DFT results

Compound, Space group, Case, Method, Remark, Formation enthalpy [eV/atom]
Al4Se3S, P3m1, -, r²SCAN+D3(BJ), -, -0.87
WVSe2Te2, P-6m2, -, rev-vdW-DF2, -, -0.37
Zr2Ni4Si4Ge, Ibam, -, DFT-PBE, -, -0.52
Si6C4SnGe, P1, -, optB88-vdW, doubtful: it includes the strain energy of another functional's geometry, 0.27
Zn2CdSe3, P3m1, "ordered, space group P3m1, 33% unlike pairs", DFT-PBE, -, -0.66
WPtPd2Si4, Pm, -, BLYP, -, -0.26
NbTaC2, C2/m, -, MACE-MPA-0 (machine-learned potential), -, -0.60
Ag2Cr3Se6O18, P-1, -, PBE+U, -, -1.39